Computed values

We ran hybrid DFT (HSE06) on C₁₃H₉N₅Cl₂ (P-1) and found that its calculated electronic band gap is 4.16 eV.